Formula; Space group; System; lab value; Functional; Remark; Calculated E_gap [eV]
SnSi5(11-20) surface; P3m1; 7.9 Å film, hydrogen-capped; -; SCAN; -; 1.4
wurtzite AlN; P63mc; -; band gap 6.2 eV (wurtzite, 298 K); vdW-DF-cx; -; 4.4
HfTiO4(100) surface; Pmn21; 3.9 Å film; HfTiO4 (orthorhombic, Pbcn): optical gap 3.42 eV (film, annealed, indirect allowed transition, XPS Hf:Ti 0.38:0.62, optical absorption); HSE06; -; 5.9
Zn3SSe2; P3m1; -; -; PBEsol+D3(BJ); -; 1.4
Ti4PdPt3Sn4; P-43m; -; -; rSCAN; -; 0.8
HfGeZrTiO8; I-4; -; -; HSEsol; -; 4.8
KCl; -; slab model of the (110) surface, about 9 Å thick, with Na for the outermost K; -; LDA; -; 3.9
GeSi2N4; P21/m; -; -; PBE; -; 3.7
InGaAlP3(010) surface; Cm; 4.0 Å film; -; HSE06@PBE; -; 2.8
AlInO3; P63/mmc; (10-10) surface, 8.5 Å film; -; r²SCAN; -; 2.0
rock-salt InP; Fm-3m; (001) surface, 13.7 Å film; bulk InP (sphalerite, F-43m): band gap 1.35 eV (at Γ); RPBE; -; 0.0
Ni2GeO4; Fd-3m; -; -; PBEsol; doubtful; 0.0